Computed values

When V_O + 2 H near the a-HfO<sub>2</sub>/a-In<sub>3</sub>GaZn<sub>2</sub>O<sub>8</sub> interface (6.4 Å into the amorphous In3GaZn2O8 from interface 1) is calculated with HISS (remark: one site in one model; the glass itself may hold the carrier; the passivant doesn't stay bonded at the defect; the same calculation in HSE06 missed its lab check), the E<sub>t</sub> − E<sub>v</sub> (+4/+2), a-In<sub>3</sub>GaZn<sub>2</sub>O<sub>8</sub> is 3.11 eV.